Simulation summary

When ordered Ga2Si0.5Ge1.5O7 (R-3m) is calculated with DFT (r2SCAN), the density is 6.039 g/cm³, the mean distance to the nearest neighbour is 1.869 Å, the lattice constant a is 6.726 Å, the lattice constant c is 15.77 Å and the mean distance from Ga to its 2 nearest neighbours is 2.031 Å.

When NbMoNi4Si6 (Pm) is calculated with DFT (r2SCAN), the density is 5.927 g/cm³, the mean distance to the nearest neighbour is 2.323 Å, the lattice constant a is 6.545 Å, the lattice constant b is 3.772 Å, the lattice constant c is 7.065 Å and the β of the conventional cell is 108.0 °.

We ran DFT (r2SCAN) on BaCa3O4 (Pm-3m) and found that its density is 4.136 g/cm³, its mean distance to the nearest neighbour is 2.527 Å, its lattice constant a is 5.054 Å, its mean distance from Ba to its 6 nearest neighbours is 2.527 Å and its mean distance from Ca to its 6 nearest neighbours is 2.527 Å.

We ran DFT (r2SCAN) on ordered MgGe0.5Sn0.5 (I4/mmm) and found that its density is 4.722 g/cm³, its mean distance to the nearest neighbour is 3.063 Å, its lattice constant a is 4.514 Å, its lattice constant c is 8.280 Å and its mean distance from the Ge site to its 12 nearest neighbours is 3.106 Å.

When InGa2B2As5 (R3m) is calculated with DFT (r2SCAN), the density is 5.363 g/cm³, the mean distance to the nearest neighbour is 2.252 Å, the lattice constant a is 3.822 Å, the lattice constant c is 47.76 Å and the mean distance from the As site to its first shell of neighbours is 2.302 Å.

When ordered Mg0.5Hg0.5S (Pmc21) is calculated with DFT (r2SCAN), the density is 4.943 g/cm³, the mean distance to the nearest neighbour is 2.477 Å, the lattice constant a is 4.116 Å, the lattice constant b is 7.054 Å, the lattice constant c is 6.689 Å and the shortest distance from Hg to another atom is 2.569 Å.

We ran DFT (r2SCAN) on Pb3SiO8 (Immm) and found that its density is 8.700 g/cm³, its mean distance to the nearest neighbour is 1.938 Å, its lattice constant a is 6.427 Å, its lattice constant b is 6.767 Å, its lattice constant c is 6.827 Å and its mean distance from the Pb site to its 6 nearest neighbours is 2.162 Å.

We ran DFT (r2SCAN) on Mg5CdO6 (P2/m) and found that its density is 4.581 g/cm³, its mean distance to the nearest neighbour is 2.109 Å, its lattice constant a is 5.276 Å, its lattice constant b is 3.032 Å, its lattice constant c is 7.477 Å and its β of the conventional cell is 90.08 °.

When Pd3PtAg2S6 (P-3m1) is calculated with hybrid DFT (HSE06), the density is 6.763 g/cm³, the mean distance to the nearest neighbour is 2.417 Å, the lattice constant a is 6.995 Å, the lattice constant c is 5.344 Å, the mean distance from Pd to its 4 nearest neighbours is 2.320 Å and the mean distance from Pt to its 4 nearest neighbours is 2.397 Å.

When ordered Ta0.75Nb0.25Al (Pm) is calculated with DFT (r2SCAN), the density is 9.287 g/cm³, the mean distance to the nearest neighbour is 2.743 Å, the lattice constant a is 5.211 Å, the lattice constant b is 4.625 Å, the lattice constant c is 5.519 Å and the β of the conventional cell is 91.44 °.

When In3Al2P2Sb3 (R3m) is calculated with DFT (r2SCAN), the density is 4.745 g/cm³, the mean distance to the nearest neighbour is 2.607 Å, the lattice constant a is 4.320 Å, the lattice constant c is 53.63 Å and the mean distance from the In site to its 4 nearest neighbours is 2.738 Å.

When ordered AlAs0.8Sb0.2 (I-4m2) is calculated with DFT (r2SCAN), the density is 3.832 g/cm³, the mean distance to the nearest neighbour is 2.489 Å, the lattice constant a is 4.087 Å, the lattice constant c is 28.87 Å and the mean distance from the Al site to its 4 nearest neighbours is 2.503 Å.

We ran DFT-PBEsol on PbMg4TeS2Se2 (Cm) and found that its density is 4.905 g/cm³, its mean distance to the nearest neighbour is 2.632 Å, its lattice constant a is 12.89 Å, its lattice constant b is 3.913 Å, its lattice constant c is 9.994 Å and its β of the conventional cell is 118.5 °.

When Ag2LaPtGa (I4mm) is calculated with DFT-PBEsol, the density is 10.25 g/cm³, the mean distance to the nearest neighbour is 2.635 Å, the lattice constant a is 4.054 Å, the lattice constant c is 12.21 Å and the mean distance from the Ag site to its 8 nearest neighbours is 2.796 Å.

When Nb7W (I4/mmm) is calculated with DFT-PBEsol, the density is 10.05 g/cm³, the mean distance to the nearest neighbour is 2.809 Å, the lattice constant a is 4.593 Å, the lattice constant c is 13.06 Å and the mean distance from the W site to its 8 nearest neighbours is 2.803 Å.

Measurements on LiAg (CsCl type, Pm-3m) find a density of 5.99 g/cm³. We ran DFT (r2SCAN) on LiAg (R-3m) and found that its density is 5.865 g/cm³, its mean distance to the nearest neighbour is 2.795 Å, its lattice constant a is 2.894 Å, its lattice constant c is 13.44 Å and its mean distance from the Li site to its 12 nearest neighbours is 2.845 Å.

When HfTiSe4 (C2/c) is calculated with r2SCAN+rVV10, the density is 6.336 g/cm³, the mean distance to the nearest neighbour is 2.583 Å, the lattice constant a is 12.28 Å, the lattice constant b is 7.316 Å, the lattice constant c is 6.329 Å and the β of the conventional cell is 90.03 °.

We ran DFT (r2SCAN) on BaTaO3 (Pm-3m) and found that its density is 8.879 g/cm³, its mean distance to the nearest neighbour is 2.215 Å, its lattice constant a is 4.092 Å and its mean distance from the Ba site to its 12 nearest neighbours is 2.893 Å.

We ran DFT (r2SCAN) on SrGaB2S6 (R-3) and found that its density is 2.865 g/cm³, its mean distance to the nearest neighbour is 1.991 Å, its lattice constant a is 5.956 Å, its lattice constant c is 21.02 Å and its mean distance from S to its nearest neighbour is 1.807 Å.

When TiMo2Pt2Al3 (P4mm) is calculated with DFT (r2SCAN), the density is 9.773 g/cm³, the mean distance to the nearest neighbour is 2.672 Å, the lattice constant a is 3.238 Å, the lattice constant c is 11.52 Å and the mean distance from the Mo site to its 14 nearest neighbours is 2.866 Å.

Experimentally, Li2Te (fluorite, Fm-3m) has a density of 3.39 g/cm³ (X-ray). When Li2Te (P63/mmc) is calculated with DFT (r2SCAN), the density is 3.395 g/cm³, the mean distance to the nearest neighbour is 2.606 Å, the lattice constant a is 4.456 Å, the lattice constant c is 8.049 Å and the mean distance from the Li site to its 8 nearest neighbours is 2.852 Å.

We ran DFT (r2SCAN) on MgMo2S4 (Fd-3m) and found that its density is 4.303 g/cm³, its mean distance to the nearest neighbour is 2.390 Å, its lattice constant a is 10.21 Å and its mean distance from the S site to its 4 nearest neighbours is 2.441 Å.

We ran DFT-PBEsol on Pt3S2SeOTe2 (Cm) and found that its density is 9.517 g/cm³, its mean distance to the nearest neighbour is 2.387 Å, its lattice constant a is 19.08 Å, its lattice constant b is 3.704 Å, its lattice constant c is 4.935 Å and its β of the conventional cell is 90.13 °.

When NiIr2 (P-3m1) is calculated with DFT (r2SCAN), the density is 18.61 g/cm³, the mean distance to the nearest neighbour is 2.577 Å, the lattice constant a is 2.680 Å, the lattice constant c is 6.356 Å and the mean distance from the Ni site to its 12 nearest neighbours is 2.628 Å.

As measured, LuInO3 (P63cm) has a density of 8.3 g/cm³. We ran DFT (r2SCAN) on LuInO3 (P21/m) and found that its density is 7.410 g/cm³, its mean distance to the nearest neighbour is 2.123 Å, its lattice constant a is 5.505 Å, its lattice constant b is 3.484 Å, its lattice constant c is 8.057 Å and its β of the conventional cell is 101.6 °.

When AgCuSb (F-43m) (biaxial ε_∥ = -1.5%, (001) plane) is calculated with DFT (r2SCAN), the density is 8.413 g/cm³, the mean distance to the nearest neighbour is 2.659 Å, the shortest distance from Sb to its first shell of neighbours is 2.659 Å, the longest distance from Sb to its first shell of neighbours is 2.659 Å and the strain normal to the (001) plane is 2.147 %.

We ran r2SCAN+D3(BJ) on BiSb3SSeTe4 (Cm) and found that its density is 6.480 g/cm³, its mean distance to the nearest neighbour is 2.904 Å, its lattice constant a is 20.20 Å, its lattice constant b is 4.200 Å, its lattice constant c is 7.277 Å and its β of the conventional cell is 96.92 °.

When SnPb3SSe3 (R3m) is calculated with DFT-PBEsol, the density is 7.703 g/cm³, the mean distance to the nearest neighbour is 2.988 Å, the lattice constant a is 4.252 Å, the lattice constant c is 41.68 Å and the mean distance from the Pb site to its 6 nearest neighbours is 3.017 Å.

We ran hybrid DFT (HSE06) on ordered Ga0.5In0.5P0.5Sb0.5 (I212121) and found that its density is 5.167 g/cm³, its mean distance to the nearest neighbour is 2.521 Å, its lattice constant a is 6.007 Å, its lattice constant b is 6.017 Å, its lattice constant c is 12.00 Å and its mean distance from the In site to its 4 nearest neighbours is 2.692 Å.

When PdRh3Co6 (Amm2) is calculated with DFT-PBEsol, the density is 10.74 g/cm³, the mean distance to the nearest neighbour is 2.485 Å, the lattice constant a is 3.678 Å, the lattice constant b is 3.680 Å, the lattice constant c is 17.56 Å and the mean distance from Rh to its 12 nearest neighbours is 2.628 Å.

We ran DFT (r2SCAN) on Cd4LaY (F-43m) and found that its density is 7.499 g/cm³, its mean distance to the nearest neighbour is 3.151 Å, its lattice constant a is 8.435 Å and its mean distance from the Cd site to its 6 nearest neighbours is 2.982 Å.

We ran DFT (r2SCAN) on Cs2RbNi3H9 (R-3m) and found that its density is 4.556 g/cm³, its mean distance to the nearest neighbour is 1.960 Å, its lattice constant a is 5.873 Å, its lattice constant c is 19.64 Å and its mean distance from the Ni site to its 6 nearest neighbours is 1.736 Å.